Computed values

Calculations on the (131) ScWB₃ surface (Cmcm) with r2SCAN yield a surface energy of 2.63 J/m^2.
With HSE06, we obtain for Cs₂HgGeTe₄ (I4̄2m) a calculated min. direct gap of 1.61 eV.